Simulation summary

With PBEsol, we obtain for Rh8Al [I4/mmm, tetragonal] a bulk modulus of 270 GPa.
Calculations on a neutral Fe vacancy in LaFe4Cu3O12 [Im-3] (40-atom cell) with r2SCAN yield a mean outward shift of the defect site's first shell of neighbours of 0.196 Å and a largest shift of a host atom of 0.212 Å.
With PBEsol, we obtain for a neutral v_O center (4-fold site) in MgFeCo3O8 [R-3m, rhombohedral] (26-atom cell) a mean outward shift of the defect site's first shell of neighbours of 0.041 Å and a largest shift of a host atom of 0.238 Å.
Calculations on a Li_Pd center in PdTl2 [I4/mcm, tetragonal] (1 in 8) with HSE06 yield a substitution energy of 0.24 eV.
Calculations on a neutral v_Ir center in Sr2IrGe [Amm2, orthorhombic] (32-atom cell) with PBEsol yield a density of states within about 0.4 eV of the Fermi level of 0.623 states/eV per atom.
With r2SCAN, we obtain for a neutral Zn-on-Ga antisite in AgZnGaSe3 [Cm] (36-atom cell) a theoretical widest gap near the Fermi level of 0.700 eV and a theoretical gap between filled and empty levels of 0.000 eV.
Calculations on Ti substituting for Zr (8-fold site) in Zr5Pb3Te [P63/mcm] (1 in 20) with HSE06 yield a density of states within about 0.4 eV of the Fermi level of 0.359 states/eV per atom.
Calculations on the KO(110) surface [Cmce, orthorhombic] (4.8 Å film) with SCAN+rVV10 (remark: doubtful: it includes the strain energy of another functional's geometry) yield a surface energy of 0.45 J/m².